Simulation summary

| Compound | Symmetry | System | Functional | Strain energy [meV/atom] | Average in-plane stress (tensile positive) [GPa] |
|---|---|---|---|---|---|
| In4Al4As7Sb | Pm, monoclinic | +1% equibiaxial strain in (001), other strain components zero | GGA-PBE | 2.082 | 1.202 |
| InGa5As5Sb | P3m1 | +1.2% biaxial strain in the (0001) plane | SevenNet-l3i5 (machine-learned potential) | 2.254 | 1.135 |